Simulation summary

formula, symmetry, method, remark, result, measured
Cd4ZnS5, R3m, DFT-r2SCAN, -, lattice thermal conductivity along a at 300 K by the Boltzmann equation in r2SCAN 7.93 W/(m K); lattice thermal conductivity along b at 300 K by the Boltzmann equation in r2SCAN 7.93 W/(m K); lattice thermal conductivity along c at 300 K by the Boltzmann equation in r2SCAN 6.90 W/(m K); free path beyond which half of the heat is carried at 300 K by the Boltzmann equation in r2SCAN 112.5 nm; mean lattice thermal conductivity with one isotope of each element at 300 K by the Boltzmann equation in r2SCAN 7.84 W/(m K); share of the heat-carrying phonons' scattering that is by four-phonon collisions at 300 K by the Boltzmann equation in r2SCAN 27.0 %, -
In₂SnSe, I-42d, r²SCAN+rVV10, without scattering by electrons, lattice thermal conductivity along a at 300 K by the Boltzmann equation in r2SCAN 4.07 W/(m K); lattice thermal conductivity along b at 300 K by the Boltzmann equation in r2SCAN 4.07 W/(m K); lattice thermal conductivity along c at 300 K by the Boltzmann equation in r2SCAN 3.70 W/(m K); mean lattice thermal conductivity with one isotope of each element at 300 K by the Boltzmann equation in r2SCAN 3.97 W/(m K); lattice thermal conductivity in its best direction at 300 K by the Boltzmann equation in r2SCAN 4.07 W/(m K), -
Li₂ZnGeO₄, Pc, DFT-r2SCAN, -, lattice thermal conductivity along a at 300 K by the Boltzmann equation in r2SCAN 15.22 W/(m K); lattice thermal conductivity along b at 300 K by the Boltzmann equation in r2SCAN 13.05 W/(m K); lattice thermal conductivity along c at 300 K by the Boltzmann equation in r2SCAN 13.18 W/(m K); free path beyond which half of the heat is carried at 300 K by the Boltzmann equation in r2SCAN 110.7 nm; mean lattice thermal conductivity with one isotope of each element at 300 K by the Boltzmann equation in r2SCAN 14.03 W/(m K); share of the heat-carrying phonons' scattering that is by four-phonon collisions at 300 K by the Boltzmann equation in r2SCAN 4.0 %, -
Na₂Te₄O₉, P-1, DFT-r2SCAN, -, lattice thermal conductivity along a at 300 K by the Boltzmann equation in r2SCAN 1.71 W/(m K); lattice thermal conductivity along b at 300 K by the Boltzmann equation in r2SCAN 1.26 W/(m K); lattice thermal conductivity along c at 300 K by the Boltzmann equation in r2SCAN 1.19 W/(m K); free path beyond which half of the heat is carried at 300 K by the Boltzmann equation in r2SCAN 14.0 nm; mean lattice thermal conductivity with one isotope of each element at 300 K by the Boltzmann equation in r2SCAN 1.26 W/(m K); share of the heat-carrying phonons' scattering that is by four-phonon collisions at 300 K by the Boltzmann equation in r2SCAN 15.5 %, -
MgCdS2, Pmn21, r²SCAN+rVV10, -, lattice thermal conductivity along a at 300 K by the Boltzmann equation in r2SCAN 9.76 W/(m K); lattice thermal conductivity along b at 300 K by the Boltzmann equation in r2SCAN 6.41 W/(m K); lattice thermal conductivity along c at 300 K by the Boltzmann equation in r2SCAN 7.44 W/(m K); free path beyond which half of the heat is carried at 300 K by the Boltzmann equation in r2SCAN 127.4 nm; mean lattice thermal conductivity with one isotope of each element at 300 K by the Boltzmann equation in r2SCAN 8.07 W/(m K); share of the heat-carrying phonons' scattering that is by four-phonon collisions at 300 K by the Boltzmann equation in r2SCAN 16.0 %, -
KMg2FeAlSi3O12, P1, DFT-r2SCAN, without scattering by spins, lattice thermal conductivity along a at 300 K by the Boltzmann equation in r2SCAN 8.61 W/(m K); lattice thermal conductivity along b at 300 K by the Boltzmann equation in r2SCAN 7.98 W/(m K); lattice thermal conductivity along c at 300 K by the Boltzmann equation in r2SCAN 0.85 W/(m K); mean lattice thermal conductivity with one isotope of each element at 300 K by the Boltzmann equation in r2SCAN 5.78 W/(m K); lattice thermal conductivity in its best direction at 300 K by the Boltzmann equation in r2SCAN 8.64 W/(m K), -
chalcopyrite CdSnP₂, -, r²SCAN+rVV10, -, lattice thermal conductivity along a at 300 K by the Boltzmann equation in r2SCAN 16.71 W/(m K); lattice thermal conductivity along b at 300 K by the Boltzmann equation in r2SCAN 16.71 W/(m K); lattice thermal conductivity along c at 300 K by the Boltzmann equation in r2SCAN 16.97 W/(m K); free path beyond which half of the heat is carried at 300 K by the Boltzmann equation in r2SCAN 329.2 nm; mean lattice thermal conductivity with one isotope of each element at 300 K by the Boltzmann equation in r2SCAN 17.56 W/(m K); share of the heat-carrying phonons' scattering that is by four-phonon collisions at 300 K by the Boltzmann equation in r2SCAN 18.3 %, "thermal conductivity 14 W/(m K) (chalcopyrite, 300 K)"
chalcopyrite CuAlTe₂, -, DFT-r2SCAN, -, lattice thermal conductivity along a at 300 K by the Boltzmann equation in r2SCAN 9.92 W/(m K); lattice thermal conductivity along b at 300 K by the Boltzmann equation in r2SCAN 9.92 W/(m K); lattice thermal conductivity along c at 300 K by the Boltzmann equation in r2SCAN 9.79 W/(m K); free path beyond which half of the heat is carried at 300 K by the Boltzmann equation in r2SCAN 150.3 nm; mean lattice thermal conductivity with one isotope of each element at 300 K by the Boltzmann equation in r2SCAN 10.11 W/(m K); share of the heat-carrying phonons' scattering that is by four-phonon collisions at 300 K by the Boltzmann equation in r2SCAN 15.5 %, "thermal conductivity 0.0325 W/(cm K) (chalcopyrite), thermal conductivity 0.032 W/(cm K) (chalcopyrite)"
pyrite-type ZnSe₂, -, r²SCAN+rVV10, -, lattice thermal conductivity along a at 300 K by the Boltzmann equation in r2SCAN 1.67 W/(m K); lattice thermal conductivity along b at 300 K by the Boltzmann equation in r2SCAN 1.67 W/(m K); lattice thermal conductivity along c at 300 K by the Boltzmann equation in r2SCAN 1.67 W/(m K); free path beyond which half of the heat is carried at 300 K by the Boltzmann equation in r2SCAN 12.9 nm; mean lattice thermal conductivity with one isotope of each element at 300 K by the Boltzmann equation in r2SCAN 1.68 W/(m K); share of the heat-carrying phonons' scattering that is by four-phonon collisions at 300 K by the Boltzmann equation in r2SCAN 11.2 %, -
LaGdO₂, R-3m, DFT-r2SCAN, "without scattering by electrons or spins; metallic, and in good metals electrons carry most of the heat; the lattice part leaves out scattering by electrons, so may be too high", lattice thermal conductivity along a at 300 K by the Boltzmann equation in r2SCAN 31.67 W/(m K); lattice thermal conductivity along b at 300 K by the Boltzmann equation in r2SCAN 31.67 W/(m K); lattice thermal conductivity along c at 300 K by the Boltzmann equation in r2SCAN 21.22 W/(m K); mean lattice thermal conductivity with one isotope of each element at 300 K by the Boltzmann equation in r2SCAN 30.44 W/(m K); lattice thermal conductivity in its best direction at 300 K by the Boltzmann equation in r2SCAN 31.67 W/(m K), -
Pd12Cu6Te, R-3, DFT-r2SCAN, "without scattering by electrons; metallic, and in good metals electrons carry most of the heat; the lattice part leaves out scattering by electrons, so may be too high", lattice thermal conductivity along a at 300 K by the Boltzmann equation in r2SCAN 1.77 W/(m K); lattice thermal conductivity along b at 300 K by the Boltzmann equation in r2SCAN 1.77 W/(m K); lattice thermal conductivity along c at 300 K by the Boltzmann equation in r2SCAN 1.77 W/(m K); mean lattice thermal conductivity with one isotope of each element at 300 K by the Boltzmann equation in r2SCAN 1.77 W/(m K); lattice thermal conductivity in its best direction at 300 K by the Boltzmann equation in r2SCAN 1.77 W/(m K), -
Cu₃NbTe₂Se₂, Cmm2, DFT-r2SCAN, -, lattice thermal conductivity along a at 300 K by the Boltzmann equation in r2SCAN 4.97 W/(m K); lattice thermal conductivity along b at 300 K by the Boltzmann equation in r2SCAN 4.93 W/(m K); lattice thermal conductivity along c at 300 K by the Boltzmann equation in r2SCAN 4.59 W/(m K); free path beyond which half of the heat is carried at 300 K by the Boltzmann equation in r2SCAN 76.2 nm; mean lattice thermal conductivity with one isotope of each element at 300 K by the Boltzmann equation in r2SCAN 4.91 W/(m K); share of the heat-carrying phonons' scattering that is by four-phonon collisions at 300 K by the Boltzmann equation in r2SCAN 8.8 %, -